DFT results

We ran PET-MAD-S 1.6 (machine-learned potential) on Y4TeSSe4 [Cm] and found that its V/N is 29.2 Å3/atom.
When LaPt2ZnSi [P4/nmm, No. 129] is calculated with r2SCAN, the V/N is 18.8 Å3/atom.
When SrMg2PtGa [I4mm, No. 107] is calculated with PBEsol, the V/N is 22.5 Å3/atom.
We ran HSE06 on CuAlSeTe [Cc, No. 9] and found that its V/N is 24.7 Å3/atom.